N2H4 on (211)-oriented iridium with a preadsorbed MeCp density of 1.6 × 10¹⁴ cm⁻² (simulation cell of 1.82 nm² in the surface plane) was studied in RPBE//rev-vdW-DF2 (remark: the same calculation in rev-vdW-DF2 missed its lab check on clean surfaces), where its chemisorption or physisorption energy (negative if bound) equals -0.73 eV.
the bimolecular gas-phase exchange Ti(CH3)Cl3 + Zn(C2H5)2 → Ti(C2H5)(CH3)Cl2 + Zn(C2H5)Cl was studied in PBE0-D3(BJ)//ωB97X-D3(BJ) (remark: not checked against measurements), where its enthalpy of reaction at 298 K equals 3.8 kJ mol⁻¹.
Within r2SCAN with semicore states, an In atom (bonded to 5 O at 2.07 to 2.25 Å) in amorphous indium gallium zinc oxide with an atomic ratio of In:Ga:Zn = 4:1:1 (melt-quench model no. 6, without defects) (remark: such values missed their lab check, which had only other elements; a learned potential made the glass) is found to have a ¹¹⁵In quadrupolar coupling constant C_Q of 374 MHz.
Within HSE06 on r2SCAN geometries, 4H-SiC (P63mc) with Mg on 1.56% of the C sites (7.6×10²⁰ cm⁻³) (periodic array of neutral dopants, site beside 4 Si (hexagonal), at the undoped r2SCAN lattice, site symmetry m, no spin-orbit coupling) (remark: not checked against measurements; another form is close in energy, and other methods may prefer it) is found to have a calculated majority-spin in-gap impurity band centroid above the valence band edge of 1.54 eV, a calculated energy of the in-gap impurity band bottom in the majority-spin channel with respect to the valence band edge of 1.26 eV, a calculated upper limit of the majority-spin band of impurity gap states above the valence-band maximum (VBM) of 1.78 eV, a majority-spin in-gap impurity band (IB) filling factor of 100 %, a Mg character of the majority-spin in-gap impurity band of 6 % and a weight of the majority-spin in-gap impurity band on the neighbors of Mg of 38 %.
Within PBEsol, the band of the Hf-Cl stretch of Cl bonded to Hf (one mode per cell) at the reacting site after the step Zn-O-H* + HfCl4 → Zn-O-HfCl3* + HCl (earlier: ZnMe2 binds at O-H and loses Me as CH4, then H2O replaces the grafted group's Me with OH, releasing CH4) on hydroxylated α-cristobalite SiO2(101) (single silanols, 4.9 OH/nm²) (lateral cell size 1.6 nm²) (remark: the product may have lower forms) is found to have a mean bond length ⟨r⟩ of the stretching bonds of 2.359 Å.
A Ga atom (bonded to 4 O at 1.83 to 1.88 Å) in am-Ga2O3 (melt-quench model no. 7, without defects) was studied in r2SCAN with semicore states (remark: such values missed their lab check; a learned potential made the glass), where its ⁷¹Ga quadrupole coupling C_Q (eQV_zz/h) equals 7.4 MHz.
Within harmonic transition-state theory on r2SCAN+rVV10//rev-vdW-DF2, the bond-breaking step CH3CH2I* → CH3CHI* + hydrogen adatom on molybdenum (110) with a preadsorbed N(CH3)2 density of 4.5 nm⁻² (simulation cell of 1.12 nm² in the surface plane) (remark: the same calculation in rev-vdW-DF2 missed its lab check on clean surfaces' barriers; the layer rearranges into a higher form than its reference, and a lower one may exist; may be too fast, as any rise to the separated fragments isn't counted; a reactant or product has no intact minimum; further bonds break past the saddle) is found to have a log10 of the reactive sticking probability at 300 °C, assuming no blocking by the layer of -13.8.
Within RPBE//rev-vdW-DF2, Ta(CH3)2(NH)Cl2* → Ta(CH3)2NCl2* + H* on the N-terminated ε-TaN(10-11) surface (remark: the barrier may be far too high, as the path may not begin at the reactant's lowest pose) is found to have an activation barrier relative to the adsorbed reactant of 1.10 eV.
Within PBEsol, polar orthorhombic (Pca21) Hf0.5Zr0.5O2 with Ce on 12.5% of the cation sites ((001) film at 0% biaxial strain, one quasi-random Hf14Zr14Ce4O64 cell, lowest unconstrained path found for polarization reversal in 32 formula units) (remark: not checked against measurements) is found to have a polarisation switching barrier of 34.5 meV per formula unit.
Within HSE06 + one-dimensional multiphonon theory, the point defect C_O in HfZrO4 in Pc (at an O site coordinated by 2 Hf and 2 Zr (mean distance 2.19 Å), magnetic moment 0 μB in charge state +2 and 1 μB in charge state +1, metastable configuration in charge state +2) (remark: one charge is never the lowest (negative U); other routes probably dominate; depends on where the coupling is taken; such values missed their lab check badly, and real capture can be far faster) is found to have a direct nonradiative multiphonon electron capture cross section at T = 300 K, initial charge state +2 of 1e-18 cm², a direct nonradiative multiphonon electron capture cross section at T = 150 K, initial charge state +2 of 1.8e-19 cm², a direct nonradiative multiphonon electron capture cross section at T = 450 K, initial charge state +2 of 5.8e-18 cm², a nonradiative electron capture coefficient at 300 K, direct multiphonon emission, for a center initially in charge state +2 of 9e-12 cm³/s and an apparent activation energy for thermally activated electron capture, from σn(T) near 300 K, capture at charge +2 of 0.10 eV.
Substitutional Sb on the P site at the In-core 90° Shockley partial in InP in F-43m (Burgers vector 1/6⟨112⟩, line along ⟨110⟩, glide plane (111), core structure: glide set, with the double-period reconstruction, one defect per 16.7 Å of line) was studied in r2SCAN (remark: not checked against measurements; includes the potential of a charged line, which depends on the cell), where its +2/0 charge-state transition energy at the dislocation core, referenced to the bulk valence band edge equals 0.66 eV.
Within HSE06-D3(BJ)//r2SCAN+rVV10, the reaction O-GaEt2* + H2O → O-GaEt(OH)* + C2H6 (co-reactant's ligand exchange; following O-H* + GaEt3 → O-GaEt2* + C2H6; the grafted Ga is bonded to one O and one OH of the surface) on hydroxylated monoclinic HfO2(-111), with 2.3 terminal OH and 2.3 bridging OH per nm² (1.31 nm² cell) (remark: not checked against measurements) is found to have a binding energy before reaction (negative if bound) of -1.33 eV, a reaction energy after desorption of the gaseous product, relative to the separated reactants of -1.50 eV, a reaction energy from separated reactants to adsorbed products, before desorption of -1.89 eV and an energy needed to release the adsorbed product into the gas phase of 0.39 eV.
Within r2SCAN ΔSCF on r2SCAN+rVV10 geometries, a surface Ta atom (bonded to 10 Ta, and to Cl and Al of the adsorbate; 0.1 Å above the adsorbate-free surface's top heavy atom; one of 2 alike) beside the adsorbed product of the step AlCl3 → AlCl2* + Cl* on clean Ta(110) (adsorbate coverage of 0.81 per nm²) (remark: its lab check passed, but had no case like this; the product may have lower forms) is found to have a Ta 4f7/2 BE (vs. EF, one-point calibration to experiment) of 22.08 eV, an EB(Ta 4f7/2) − EB(substrate Ta 4f7/2) of 0.51 eV, an initial-state term of ΔEB(Ta 4f7/2) relative to the substrate line of 0.60 eV and a screening component of the substrate-referenced tantalum 4f7/2 binding-energy shift of -0.09 eV.
A Zn atom (bonded to 3 O; to 4 O without the defect; 2.57 Å from the defect) at an O vacancy (charge 0; the missing O was bonded to 2 Ga and 2 Zn; nearest metals Ga at 1.6 Å, Ga at 1.8 Å, Zn at 2.5 Å, Zn at 2.6 Å and Zn at 2.8 Å) in non-crystalline Ga-Zn oxide of metal composition Ga:Zn = 2:1 was studied in r2SCAN (remark: such values missed their lab check; a learned potential made the glass), where its ⁶⁷Zn quadrupolar coupling constant C_Q equals 54.8 MHz and its η (EFG) equals 0.12.
Within RPBE//r2SCAN+rVV10, the etch step (*N)2(*NH)SiF + CHF3(g) → (*N)2SiF2 + *NH(CHF2) (CHF3 breaking the Si-N back bond (to *NH)) on amorphous Si3N4 with F and NH surface densities of 4.3 and 4.3 nm⁻², respectively (site: Si, initial bonds: F 1.59 Å, N 1.69 Å, N 1.80 Å, N 1.84 Å, bond broken: 1.69 Å, cell area: 1.16 nm²) (remark: not checked against measurements; one patch of a glass that a learned potential made; one site of one small amorphous model; the surface is metastable, as it has a lower form) is found to have a binding energy of the reactant to the surface (negative if bound) of 0.12 eV.
Within ωB97X-D3(BJ), the homogeneous gas reaction Si(OCH3)4 + F → Si(OCH2)(OCH3)3 + HF (abstraction by F) is found to have an interatomic distance R(F-H) of the newly created bond in the second product of 0.93 Å, a Mayer bond index for the F-H bond formed in the second product of 0.97 and a Hirshfeld charge of the fluorine atom in the second product of -0.22 e.
Ca on Ga's site next to Fe on Ga's site in wurtzite GaN in P63mc (charge +1, spin 5/2, about Cs symmetry, nucleus: Ca with 4 N at 2.20 to 2.31 Å, part of the defect, 3.2 Å from the atom with the most spin) was studied in DD-PBE0 on HSE06 geometries (remark: the ground state is unsure), where its CQ(⁴³Ca) equals -3.43 MHz and its spin density integrated over the atom's Voronoi cell equals 0.038 electrons.
Within r2SCAN+rVV10 + transition-state theory with a kT/h prefactor, a Si dangling bond backed by three C near the nitrided SiO2/4H-SiC interface on the polar faces (0.7 Å into the 4H-SiC from interface 1, the Si face, (0001), of 4H-SiC against nitrided SiO2, total charge 0, reaction: Si• + HCl → Si-Cl + H) (remark: one path at one site in one model; not checked against measurements) is found to have a log10 kr (s⁻¹, ZPE-corrected, T = 125 °C) of 4.3 and a log10 kr (s⁻¹, ZPE-corrected, T = 400 °C) of 8.1.
the reaction TiCpCl3* + SiI3* → TiCpCl2* + SiClI3* on Si/Ti-terminated Ti5Si3(0001) was studied in harmonic transition-state theory on RPBE//rev-vdW-DF2 (remark: the program warned about an electronic state; an adsorbate's ring lies on the surface, and has nearly left its metal; an adsorbed state has a lower form, perhaps behind a barrier; a pose with a barely broken bond is lower; the path may rise further; a much lower path may exist; only an estimate, as no saddle converged; further bonds break past the saddle), where its log₁₀(k_−1/s⁻¹), reverse step, per site with θ = 1 for each reacting adsorbate, T = 300 °C equals 5.5.
Within rev-vdW-DF2 on r2SCAN+rVV10 geometries, the reaction Si-O + HF → Si-F + H-O of one molecule with one Si-O bond in La2Si2O7 in non-crystalline form (scission of one typical 1.6 Å bond, first shell of attacked Si: 4 O, of departing O: 1 Si + 2 La, O-centered angles involving this bond 124° and 134°) (remark: the same calculation in r2SCAN+rVV10 missed its lab check on reaction energies; a learned potential made the glass; other bonds change too; the search is unsure in glasses with a metal; the molecule splits at another bond first) is found to have a ΔrE relative to the infinitely separated molecule and glass, negative if exoergic of -0.23 eV.
Within PBEsol on rescaled r2SCAN geometries, an unsupported (101) film with a thickness of 1.19 nm, made of MoSi2 in I4/mmm (conduction along [010] at 300 K, slab of 12 atomic layers cleaved to leave Si 0.99 Å above the underlying Mo plane on each face, ordered array of 7.4 F adatoms per nm² on the upper face) (remark: not checked against measurements) is found to have a ballistic conductance per width G/W at -0.2 eV relative to the Fermi level of 5.95 G₀/nm, a ballistic conductance per width G/W at -0.1 eV relative to the Fermi level of 5.53 G₀/nm, a ballistic conductance per width G/W at +0.1 eV relative to the Fermi level of 3.86 G₀/nm and a ballistic conductance per width G/W at +0.2 eV relative to the Fermi level of 3.21 G₀/nm.
a Ga vacancy near the interface of pseudomorphic Al0.25Ga0.75N on GaN(0001) (6.2 Å into the GaN from interface 1, the Ga face, (0001), of GaN against Al0.25Ga0.75N, at a site bonded to 4 N) was studied in HISS (remark: one site in one model; the defect moves or rebonds away from this site; the same calculation in HSE06 missed its lab check), where its (+4/+3) charge transition level above the VBM of GaN equals 0.69 eV and its (+3/0) charge transition level above the VBM of GaN equals 1.01 eV.
Within harmonic transition-state theory on RPBE//rev-vdW-DF2, the reaction Si2Cl6* → 2 SiCl3* on Ni/Si-terminated NiSi(010) (axes b < a < c) (remark: a lower path, on which other bonds change too, may exist; DFT didn't follow the whole path; the reactant is unbound in this method, so this means little) is found to have a log10(k1/s⁻¹), forward step, T = 200 °C of 3.4, a log10(k1/s⁻¹), forward step, T = 300 °C of 5.0 and a log10(k1/s⁻¹), forward step, T = 400 °C of 6.0.
Within r2SCAN, Ir on Sn's site in rutile SnO2 in P42/mnm (net spin 1 μB at charge +2 and 2 μB at charge +1) (remark: one charge would lose its carrier to a band) is found to have a mass-weighted displacement ΔQ between charge states +2 and +1 of 1.27 amu^½ Å and a maximum atomic displacement between charge states +2 and +1 of 0.06 Å.
CH2CCC on Co/Si-terminated CoSi2(110) was studied in rev-vdW-DF2, where its smallest bond length between C of the adsorbate and Co of the surface equals 1.94 Å, its smallest bond length between C of the adsorbate and Si of the surface equals 1.93 Å, its length of the longest C-C bond within the adsorbed species equals 1.42 Å and its d_C–H of the adsorbed species equals 1.09 Å.
In on N's site in MoN in Pnma (rich limits set by the pure elements or spontaneous vacancies, ignoring other compounds) was studied in r2SCAN (remark: not checked against measurements; the perfect host can distort, which makes this less sure), where its defect formation energy of dissolved In, Mo-rich chemical potentials, bulk In reference equals 8.57 eV and its defect formation energy of dissolved In, N-rich chemical potentials, bulk In reference equals 9.59 eV.
An O atom (of a hydroxyl; neighbours Zn at 1.91 Å (which has 3 O), Zn at 1.95 Å (4 O); H at 0.968 Å; 0.97 Å from the defect) at interstitial H (charge +1; as a hydroxyl; nearest metals Zn at 2.5 Å, Zn at 2.6 Å, Ga at 3.3 Å, Zn at 3.4 Å and In at 3.4 Å) in low-density amorphous InGaZnO4 (5.24 g/cm³) was studied in HSE06 ΔSCF on r2SCAN geometries (remark: a learned potential made the glass; includes a lasting rearrangement of the glass; without the cell's charged background, about 0.2 eV higher per unit of positive charge), where its ΔEB(O 1s) with respect to the pristine-film O average equals 1.01 eV.
the gas-phase dissociative ionization e⁻ + AlCl(NMe2) → AlCl + NMe2⁺ (rearranged) + 2 e⁻ was studied in PBE0-D3(BJ)//ωB97X-D3(BJ) (remark: not checked against measurements), where its thermochemical threshold Eth(0 K) equals 7.81 eV.
Ta on In's site in InAl3P4 in P-43m (an ordered alloy) was studied in r2SCAN, where its Ta–P nearest-neighbour bond length for charge +2 equals 2.42 Å, its off-center distance of the Ta dopant, charge state +2 equals 0.02 Å, its Ta–P nearest-neighbour bond length for charge +1 equals 2.45 Å, its off-center distance of the Ta dopant, charge state +1 equals 0.01 Å, its Ta–P nearest-neighbour bond length for charge 0 equals 2.47 Å and its off-center distance of the Ta dopant, charge state 0 equals 0.00 Å.
Within r2SCAN, N_Si-S_Si in Si (μ_tot(q = +1) = 0 μB, μ_tot(q = 0) = 1 μB) (remark: depends on the cell's size; such energies were too low in their lab check) is found to have an Eem for electron capture at q = +1 (vertical, if radiative) of 0.05 eV, an E_abs for electron photoemission to the conduction band from q = 0 (vertical) of 0.08 eV, a vertical emission energy for radiative capture of a hole by the defect in charge state 0 of 0.69 eV and a vertical optical ionization energy, hole to the valence band, initial charge state +1 of 0.72 eV.
An O atom (bonded to 1 In, 1 Ga and 2 Zn; 3.29 Å from the defect) at an O vacancy holding one H (charge +1; as H on metal; the missing O was bonded to 2 In, 1 Ga and 1 Zn; nearest metals Ga at 1.9 Å, Zn at 2.1 Å, In at 2.3 Å, In at 2.7 Å and In at 3.2 Å) in amorphous In-Ga-Zn oxide (In:Ga:Zn = 3:2:1) was studied in r2SCAN (remark: not checked against measurements; a learned potential made the glass; without the cell's charged background, about 0.2 eV higher per unit of positive charge; with the core hole its sign may differ), where its initial-state O 1s core-level binding energy shift relative to the O average in the defect-free film equals 0.56 eV and its initial-state contribution to the O 1s binding energy shift, referenced to the same atom with no defect present equals 0.05 eV.
Within PBEsol, tetragonal (P42/nmc) HfO2 co-doped with 3.12 at.% Ca and 3.12 at.% W (cation basis) (0 GPa, Hf30CaWO64 quasirandom supercell, single configuration) (remark: the same calculation in r2SCAN+rVV10 missed its lab check; the tetragonal cell is distorted, and is tetragonal only on average; linear only in small fields) is found to have a mean static relative permittivity at constant strain of 65.0, a minimum principal value of the static relative permittivity tensor at fixed strain of 20.7, a middle principal static relative permittivity at fixed strain of 46.3 and a maximum principal value of the clamped static dielectric tensor (constant strain) of 127.9.